{"formula": "orthorhombic intermetallic VPt₂Pd₆", "sg": "Fmmm", "case": "(100)-oriented surface, 7.7 Å film", "xc": "PBEsol", "specific surface energy [J m-2]": 2.17}
{"formula": "TiNb2WAl12", "sg": "Cmm2", "case": "neutral Nb-on-Al antisite (next to 8 Al, 3 Nb and 1 W), 48-atom cell, from the pure elements", "xc": "PBEsol", "formation energy E_f [eV]": 1.36}
{"formula": "TaW4S9Te", "sg": "R3m", "case": "neutral W vacancy (site 2 of 4), 45-atom cell", "xc": "rVV10", "DOS near EF (about ±0.4 eV) [states/eV per atom]": 0.257}
{"formula": "Ru2BiO6", "sg": "P-31m", "case": "(11-20) surface, 10.4 Å film", "xc": "HSE06", "DOS near EF (about ±0.2 eV) [states/eV per atom]": 0.300}
{"formula": "monoclinic Bi₅SbS₂Te₇", "sg": "Cm", "case": "isolated sheet, 2 layers", "xc": "LDA", "ionization potential [eV]": 5.45}
{"formula": "tetragonal intermetallic Sc₃Cu₂", "sg": "P4/mmm", "xc": "BEEF-vdW", "DOS near EF (about ±0.2 eV) [states/eV per atom]": 1.040}
{"formula": "hexagonal titanium aluminum tin carbide (Ti₄AlSnC₂)", "sg": "P6̄m2", "case": "neutral titanium on the tin site, 32-atom cell, from the pure elements", "xc": "PBEsol", "formation energy E_f [eV]": 1.38}
{"formula": "W2MoCrC3N", "sg": "P1", "xc": "r²SCAN", "remark": "doubtful: the cells may be in different spin or electronic states, so their differences needn't come from the stated change", "cell volume per atom [Å³ per atom]": 9.8}
{"formula": "Cd5CuZnSTe6", "sg": "P1", "case": "middle pair", "xc": "PBEsol", "remark": "doubtful", "pair association energy (negative favors association) [eV]": -0.112}
{"formula": "CaMg2Pd9", "sg": "P4/mmm", "case": "neutral Ca-on-Pd antisite (site 2 of 4), 24-atom cell", "xc": "SCAN", "DOS near EF (about ±0.4 eV) [states/eV per atom]": 0.637}
{"formula": "monoclinic Ag₂SiTe₃", "sg": "P2₁/c", "case": "(010)-oriented surface, 10.9 Å film", "xc": "r²SCAN", "electron affinity χ [eV]": 4.08}
{"formula": "orthorhombic intermetallic Mg₈AuAl₂", "sg": "Immm", "case": "neutral hydrogen interstitial, 44-atom cell", "xc": "r2SCAN-L", "DOS near EF (about ±0.4 eV) [states/eV per atom]": 0.338}
{"formula": "tetragonal intermetallic AuPb₃", "sg": "I4̄2m", "xc": "r²SCAN", "DOS near EF (about ±0.4 eV) [states/eV per atom]": 0.452}
{"formula": "orthorhombic zirconium niobium boride (ZrNbB₂)", "sg": "Amm2", "case": "neutral niobium on the zirconium site, 28-atom cell", "xc": "r²SCAN", "average outward displacement of the defect's nearest neighbors [Å]": -0.029, "largest displacement of a host atom [Å]": 0.037}
{"formula": "triclinic SeS", "sg": "P1", "case": "selenium-site chlorine (site 1 of 3), 1 in 12", "xc": "MS0", "total spin moment per cell [Bohr magnetons]": 0.999, "largest local spin magnetic moment μ_spin [Bohr magnetons]": 0.406}
{"formula": "monoclinic lanthanum rhodium aluminum germanide (La₂RhAl₄Ge₂)", "sg": "C2/m", "case": "neutral germanium vacancy, 36-atom cell, from the pure elements", "xc": "r²SCAN", "formation energy E_f [eV]": 2.42}